Q: What does r2SCAN with the gap of HSE06, with independent particles give for LaMg5Sb9Se9S11 [Cm]?
A: The max. principal RI (λ = 1310 nm) is 2.94.

Q: What does Meep, on r2SCAN+D4 with the gap of HSE06 give for Bi2GeS4 [R-3m]?
A: The wire-grid PER at 365 nm is 48.5 dB and the wire-grid polarizer transmittance at 365 nm is 58 %.

Q: What does strained cells' levels (r2SCAN, without spin-orbit coupling) give for MgCdSb4 (magnesium cadmium antimonide) [F222] (temperature: 900, bands: hse06, carriers: electrons, doping: 19)?
A: The CBM deformation potential E_def is 3.3 eV.

Task: estimate the HSE06 result for MgCdS2 (magnesium cadmium sulfide) [P3m1].
Answer: calculated band gap 2.91 eV

Task: estimate the a fit to the RPA's screening (on r2SCAN's bands) result for RbZnBrCl2 [Pnma].
Answer: screening wavenumber 1.24 Å⁻¹

Task: estimate the HSE06 with spin-orbit coupling where it matters, at 300 K result for ZrNb2WO4(AsO4)4 [P4] (carriers: holes).
Answer: hole density-of-states effective mass (HSE06) 4.50 mₑ

Q: What does an optimally tuned hybrid (PBE-based) give for MgIn2GeN4 [I-4]?
A: The short-range HFX fraction αSR (tuned) is 20.3 % and the spread Ω of the Wannier function used in the optimal tuning is 1.64 Å².

Task: estimate the phonons alone in r2SCAN, at 300 K result for YCu2Zn intermetallic [P63/mmc] (spin-orbit: if heavy).
Answer: electron-phonon resistivity ρe-ph at T = 300 K 23.94 μΩ·cm and electron MFP at 300 K (r²SCAN, incl. SOC correction if any) 4.6 nm